1. BaGe6 (space group P21/m), Cs substituting for Ba, 1 in 4: r2SCAN mean density of states in a window of roughly ±0.4 eV centred on E_F 0.299 states/eV per atom
2. CoLaSr (space group Cmcm): MACE-MPA-0 (machine-learned potential) (remark: doubtful: it relaxed to a cell whose proportions differ from the given one's by over 8%) atomic volume 33.4 A^3/atom
3. AlN2RuTi4 (space group P-6m2), iridium on the ruthenium site, 1 in 4: PET-OMat-S (machine-learned potential) substitution energy -0.80 eV
4. NbO16Sc4Ta3 (space group C2): r2SCAN atomic volume 11.7 A^3/atom